{"compound": "Co3Hf", "space_group": "Fm-3m", "method": "DFT-r2SCAN", "maximum atomic magnetic moment μ_max [μB]": 2.03, "magnetization [T]": 0.93, "absolute spin polarisation at the Fermi level [%]": 56, "FM stabilisation energy against the most favourable competing order [meV per magnetic atom]": 49, "observed": "Co3Hf (C15, Fd-3m): saturation moment per atom = 0.09 μB"}
{"compound": "Pt3Yb2", "space_group": "Cmce", "method": "DFT-r2SCAN", "maximum atomic magnetic moment μ_max [μB]": 0.31, "magnetization [T]": 0.00, "absolute spin polarisation at the Fermi level [%]": 0.0, "FM stabilisation energy against the most favourable competing order [meV per magnetic atom]": -1}
{"compound": "Li4Ni5O10", "space_group": "C2/m", "method": "DFT-r2SCAN", "maximum atomic magnetic moment μ_max [μB]": 1.29, "magnetization [T]": 0.28, "absolute spin polarisation at the Fermi level [%]": 100, "FM stabilisation energy against the most favourable competing order [meV per magnetic atom]": 8}
{"compound": "Nb2ZrMgS6", "space_group": "Cm", "method": "DFT-r2SCAN", "remark": "the magnetic order is undecided", "maximum atomic magnetic moment μ_max [μB]": 0.18, "magnetization [T]": 0.06, "absolute spin polarisation at the Fermi level [%]": 36}
{"compound": "TiMn2O2F4", "space_group": "P4_2nm", "method": "r2SCAN+U", "maximum atomic magnetic moment μ_max [μB]": 4.23, "magnetization [T]": 0.00, "FM stabilisation energy against the most favourable competing order [meV per magnetic atom]": -17}
{"compound": "MnGeTe3", "space_group": "R-3", "method": "DFT-r2SCAN", "maximum atomic magnetic moment μ_max [μB]": 4.18, "magnetization [T]": 0.31, "absolute spin polarisation at the Fermi level [%]": 100, "FM stabilisation energy against the most favourable competing order [meV per magnetic atom]": 37}
{"compound": "Cr4La4O11", "space_group": "Pm", "method": "r2SCAN+U", "maximum atomic magnetic moment μ_max [μB]": 2.62, "magnetization [T]": 0.00, "FM stabilisation energy against the most favourable competing order [meV per magnetic atom]": -146}
{"compound": "Mn4ScP2", "space_group": "P4_2/mnm", "method": "DFT-r2SCAN", "maximum atomic magnetic moment μ_max [μB]": 2.71, "magnetization [T]": 0.00, "absolute spin polarisation at the Fermi level [%]": 0.0, "FM stabilisation energy against the most favourable competing order [meV per magnetic atom]": -148}